First-principles data

Formula; Symmetry; System; Method; Remark; Result
the reaction 2 Rh(acac)3(g) + 15/2 Al(CH3)2Cl(g) → Rh2Al5(s) + 5/2 AlCl3(g) + 6 CH3CHCH2(g) + 6 C2H4(g) + 3/2 C2H2(g) + 12 CO(g) + 12 H2(g); -; acac: acetylacetonate; r²SCAN+rVV10//rev-vdW-DF2; this method missed its lab check, putting depositions too far uphill; "ΔE_elec of reaction 26.66 eV; Gibbs reaction energy at 200 °C, all gases at 1 bar each 3.37 eV; Gibbs reaction energy at 300 °C, all gases at 1 bar each -0.75 eV; Gibbs reaction energy at 400 °C, all gases at 1 bar each -4.85 eV"
gaseous Ni(PF3)4; -; name: tetrakis(trifluorophosphine)nickel; ωB97X-D3(BJ); -; energy of zero-point vibrations 1.176 eV
zinc blende Ge0.5Si0.5; F-43m, no. 216; Ge-site Ru (Ru_Ge), ordered cell, neutral defect density 1e20 cm⁻³; HSE06 (partly with r²SCAN force constants) + T-matrix and Boltzmann transport; "the same calculation in r2SCAN missed its lab check; from a small supercell, whose images affect the defect strongly; the real, disordered material conducts heat much less well"; "lattice thermal conductivity at 300 K with defect scattering from the mass difference only 106 W/m·K; lattice thermal conductivity κL at 300 K including only the force-constant perturbation of the defect 95.4 W/m·K"
interstitial H in amorphous In-Ga-Zn oxide (In:Ga:Zn = 3:1:1); -; mean over O sites bonded to 1 In + 1 Ga + 2 Zn; r2SCAN meta-GGA; "a learned potential made the glass; not checked against measurements"; relative site energy versus the average O site (q = +1) 0.11 eV
[Co(N2H4)(H2O)5]2+ in water; -; "octahedral, quartet, ligand bound by 1 amine N; ligand, in any protonation state: hydrazine"; ωB97M-V/SMD//B3LYP-D4 with no outer waters; -; "Co–N(amine) Wiberg bond index 0.21; lowest Co–OH2 Wiberg bond index 0.15; largest Co–water Wiberg bond order 0.16"
magnesium monoxide (MgO); Fm-3m, no. 225; primary O recoil, individual trajectory, 184-atom cell, T = 0 K, struck atom bound to 6 Mg atoms and given 74 eV of kinetic energy, directed about 3° from [211] and 33° from the direction of a bonding partner, Mg atom 1.8 Å forward along the recoil axis at a lateral offset of 1.1 Å; RPBE on r²SCAN geometries; "not checked against measurements; the pseudopotentials are a few % off in the closest collision"; trajectory maximum of E_pot − E_pot(perfect crystal) 52.15 eV
amorphous SiO2 surface with an OH density of 4.1 nm⁻²; -; "reaction [C4H9O3P]H* + Hf(MeCp)2Me(OMe) → [C4H9O3P]Hf(MeCp)2(OMe)* + CH4 (Hf(MeCp)2Me(OMe) = methoxo(methyl)bis(methylcyclopentadienyl)hafnium) at a full inhibitor layer of butylphosphonic acid (bound by BuPO3H2 + OH* → PC4H10O3* + H2O; 3.4 per nm²), slab cell with a surface area of 1.45 nm²"; r²SCAN+rVV10; "not checked against measurements; a spectator ligand has slipped on or left its metal; one patch of a glass that a learned potential made; the slab has a lower form"; final-state energy with products adsorbed, relative to reactants at infinite separation -2.10 eV
amorphous InGaZnO4 (cooled at 3 K/ps); -; "O atom (bonded to 3 In and 1 Ga; 3.40 Å from the defect) at an O vacancy holding one H (charge -1; as H on metal; the missing O was bonded to 3 In; nearest metals In at 1.9 Å, In at 1.9 Å, In at 2.0 Å, Zn at 2.9 Å and Ga at 3.5 Å)"; r2SCAN meta-GGA; "such values missed their lab check; a learned potential made the glass; metals trap two of the electrons, and in HSE06 such forms are almost never as stable as charge +1; includes a lasting rearrangement of the glass"; "nuclear quadrupole coupling constant C_Q of ¹⁷O -2.50 MHz; asymmetry parameter η of the electric field gradient tensor 0.15"
wurtzite AlN with 8.33% Ca and 8.33% Hf on the cation sublattice; -; (0001) epitaxial film, +1% biaxial strain, alloy modeled by one Al40Ca4Hf4N48 SQS; r2SCAN meta-GGA; the same calculation in r2SCAN+rVV10 missed its lab check; "high-frequency relative permittivity ε∞ perpendicular to c 4.60; ion-clamped dielectric constant parallel to c 4.82"
wurtzite GaN with 33.3% Lu on the cation sublattice; -; (0001) epitaxial film, 0% biaxial strain, alloy modeled by one Ga32Lu16N48 SQS; r2SCAN meta-GGA; not checked against measurements; "unit-cell edge length a 3.365 angstrom; c-axis lattice parameter 5.280 angstrom"
product complex of the gas-phase protolysis Ru(C2H5)Cp(CO)2 + HI → Ru(C2H5)I(CO)2 + CpH; -; S = 0; PBE0-D3(BJ)//ωB97X-D3(BJ); not checked against measurements; H − H(separated reactants) at 298 K 0.4 kJ mol⁻¹
Sc_Al–V_N pair at the 180° (10-10) DW in wurtzite-phase AlN; -; IDB*-type inversion domain wall (zigzag), defect in the +1 charge state at (0.333, 0.667, 0) and (0.333, 0.667, -0.5) of the non-polar reference cell, areal defect density 1/93 Å⁻², flat-wall migration; HSE06 on r²SCAN+rVV10 geometries; not checked against measurements; clean-wall barrier for an equal wall area 3.071 eV
isolated neutral Cl–Bi atom pair; -; lowest state found, V(r)/(Z_1Z_2e²/4πε_0r); scalar-relativistic r²SCAN; "not checked against measurements; lacks spin-orbit coupling, which matters here"; "screening function of the repulsive pair potential at 1.6 Å 0.00109; screening function of the repulsive pair potential at 1.8 Å 0.000330; screening function of the repulsive pair potential at 2 Å -8.04e-05; screening function of the repulsive pair potential at 2.2 Å -0.000284"
isolated neutral Zr–Bi atom pair; -; lowest state found, referenced to the free atoms; scalar-relativistic Hartree-Fock; "not checked against measurements; lacks spin-orbit coupling, which matters here"; "interaction energy ΔE_int at 1.1 Å 203.5 eV; interaction energy ΔE_int at 1.2 Å 138.5 eV; interaction energy ΔE_int at 1.3 Å 95.46 eV; interaction energy ΔE_int at 1.4 Å 66.27 eV; interaction energy ΔE_int at 1.5 Å 46.27 eV; interaction energy ΔE_int at 1.6 Å 32.53 eV"
indium monophosphide (InP); -; P-site Si (Si_P), charge state -1, free-carrier scattering neglected, defect concentration 1 × 10²⁰ cm⁻³; r²SCAN + T-matrix and Boltzmann transport; "this method missed its lab check on dopants that give free carriers; the change in the bonds probably reaches beyond the atoms calculated"; "average defect scattering rate of 0.5 THz phonons from mass contrast alone 3.2e-05 ns⁻¹; average defect scattering rate of 1 THz phonons from mass contrast alone 0.00065 ns⁻¹; average defect scattering rate of 1.5 THz phonons from mass contrast alone 0.0058 ns⁻¹; average defect scattering rate of 2 THz phonons from mass contrast alone 0.028 ns⁻¹; average defect scattering rate of 3 THz phonons from mass contrast alone 0.018 ns⁻¹"
nickel disilicide (NiSi2); Fm-3m, no. 225; freestanding 0.62 nm thick membrane with (111) surface orientation, made, 6 atomic layers thick, terminated on each side by Si 0.78 Å above the next Ni plane before relaxation, ordered top-side N adsorption at 8×10¹⁴ atoms/cm²; RPBE on rescaled r²SCAN geometries; not checked against measurements; E_ads per N atom (vs. ½ N2, negative = exothermic, ZPE excluded) 1.53 eV
COOH* → CO* + OH* on Mo(321); -; -; RPBE//rev-vdW-DF2; not checked against measurements; surface reaction energy ΔE, each adsorbate in its own cell -1.54 eV
4H-carborundum; -; H–O defect pair (H_i–O_C), 4H polytype, charge -1, C1 symmetry, local vibrational mode: the 4th highest of 4, an asymmetric Si-O-Si stretch; r2SCAN meta-GGA; may lie within the host's longitudinal optical band; "harmonic frequency 990 cm⁻¹; harmonic frequency with one ²⁸Si atom 1.62 Å from the defect's O replaced by ³⁰Si 986 cm⁻¹"
hydroxylated α-Al2O3(0001), with 15.3 bridging OH per nm²; -; reaction O-H* + AlEt3 → O-AlEt2* + C2H6 (first ligand exchange), 1.37 nm² cell; RPBE//r²SCAN+rVV10; "r2SCAN+rVV10 missed its lab check on barriers; a higher saddle may lie on the way"; "activation energy from the adsorbed state 0.76 eV; apparent activation energy (TS relative to the separated reactants) 0.78 eV; energy barrier of the reverse surface reaction, from adsorbed products 1.89 eV"
gas-phase dissociative electron attachment e⁻ + GeMe3(NHMe) → GeMe3⁻ + NHMe; -; -; r²SCAN-D4//ωB97X-D3(BJ); not checked against measurements; Eth (thermochemical, 0 K) 2.08 eV
alpha-AlF3 (01-12), 5-fold coordinated site; -; reaction AlH3* → Al vacancy + AlH3(g) at a top Al atom (originally bonded to 5 F), A = 1.92 nm² per surface cell; ωB97M-V//r²SCAN+rVV10; not checked against measurements; etch product desorption energy 3.68 eV
gas-phase bond cleavage in HfHCl2⁻ yielding HfCl2 + H⁻; -; -; ωB97M-V//ωB97X-D3(BJ); not checked against measurements; dissociation energy (T = 0 K) 3.20 eV
the gas-phase reaction In(triaz) → In + triaz; -; triaz: 1,3-diisopropyltriazenido; CCSD(T)//PBE0-D3(BJ); "not checked against measurements; spin-orbit coupling is treated only roughly; the program warned about an electronic state"; bond-breaking enthalpy at 298 K 332.6 kJ mol⁻¹
indium zinc oxide (amorphous, 1 In per 2 Zn); -; "O atom (bonded to 2 In and 2 Zn; 3.37 Å from the defect) at interstitial H (charge -1; as a hydroxyl; nearest metals Zn at 2.3 Å, Zn at 2.6 Å, Zn at 2.6 Å, Zn at 2.6 Å and Zn at 2.7 Å)"; r2SCAN meta-GGA; "not checked against measurements; a learned potential made the glass; it may ionize in a larger cell; metals trap two of the electrons, and in HSE06 such forms are almost never as stable as charge +1; without the cell's charged background, about 0.2 eV higher per unit of positive charge; with the core hole its sign may differ"; "ΔEB(O 1s, initial state) with respect to the pristine-film O average -0.03 eV; initial-state contribution to the O 1s binding energy shift, referenced to the same atom with no defect present -0.01 eV"